DFT results

sulphur (P3₂21), substitutional arsenic impurity (As_S), 1 in every 27 substituted
functional: GGA-PBE
lattice constant c: 4.416 Å
mean distance from the doped site to its 2 nearest neighbours: 2.269 Å
change in volume per atom: 2.824 %

CdTeMoO6 (P-421m)
functional: PBE0@PBE
calculated band gap: 5.18 eV
observed: band gap = 3.59 eV (tetragonal)

platinum digermanide (Pnnm), (010) surface, 6.2 Å slab
functional: DFT-LDA
remark: doubtful: it includes the strain energy of another functional's geometry
surface energy: 1.32 J/m2

LiPt (P-6m2), (11-20) surface, 4.1 Å film
functional: GGA-PBE
surface energy: 1.53 J/m2

Hf2ZrCN2 (Imm2), (010) surface, 4.5 Å film
functional: GGA-PBE
work function: 2.45 eV

PbAu₂Ca₂ (P4/mbm), (100) surface, 3.9 Å slab
functional: PBE+D3
remark: doubtful: it includes the strain energy of another functional's geometry
surface energy: 1.10 J/m2

WNbSSe₃ (Pm), substitutional chlorine on the selenium site (Cl_Se) (site 1 of 6), dopant: Cl, 16.7%
functional: DFT-LDA
remark: doubtful
density of states within about 0.4 eV of the Fermi level: 0.273 states/eV per atom

WMo₃Se₆Te₂, ultrathin sheet
functional: MACE-MPA-0 (machine-learned potential)
energy of mixing from W2Se3Te and Mo2Se3Te as such sheets: -4.579 meV/atom

NiFe₄ (I4/m), (110) surface, 4.5 Å slab
functional: GGA-PBE
mean distance to the nearest neighbour: 2.408 Å
distance between the film's outermost nuclei: 3.455 Å
shortest distance between two atoms: 2.404 Å

TiCs₂PCl (P-6m2), (11-20) surface, 6.4 Å slab
functional: GGA-PBEsol
surface energy: 0.16 J/m2

SbVSe4 (P2/m), sheet, 1 layer
functional: PBE+D3(BJ)
density of states within about 0.2 eV of the Fermi level: 0.639 states/eV per atom
spin polarisation near the Fermi level: 34.96 %
largest spin moment on one atom: 0.965 μB

Hf4CN (Cmmm)
functional: PET-OMat-S (machine-learned potential)
volume: 15.9 Å³/atom

Ti2RuAl (P4/mmm)
functional: DFT-LDA
remark: doubtful: the average over energy may be far from the value at the Fermi level itself, and can even change the other way
density of states within about 0.4 eV of the Fermi level: 0.815 states/eV per atom

K₂Cs₃Cl₅ (P4/mmm), (110) surface, 5.7 Å slab
functional: BLYP
remark: doubtful
calculated band gap: 4.76 eV

YScSi₂O₇ (C2)
functional: MS2
remark: doubtful
hole mass (harmonic mean over directions): 2.365 m_e

WZ aluminum arsenide, (10-10) surface, 6.9 Å slab
functional: GGA-PBE
electron affinity: 3.66 eV
observed: AlAs (F-43m): electron affinity = 3.5 eV (approximate value)